With r2SCAN+rVV10, we obtain for Y4CCl6 (Pbam) a principal component of the electric field gradient at the carbon site of -0.15 ×10²¹ V/m² and an EFG asymmetry parameter η at the C site of 0.13.